DFT results

## Al3GaP2As2 (I4/mmm)
LDA results
remark: doubtful: it includes the strain energy of another functional's geometry
energy of mixing from Al2PAs and Ga2PAs in the P4/mmm structure: 11.08 meV/atom